Calculated properties

When a freestanding sheet of ordered Sn$_{0.5}$Si$_{0.5}$S$_{0.5}$Te$_{0.75}$Se$_{0.75}$ is calculated with PBE (remark: doubtful: it includes the strain energy of another functional's geometry), the mixing energy relative to isostructural SnSiSSe$_{3}$ and SnSiSTe$_{3}$ sheets is 8.361 meV/atom.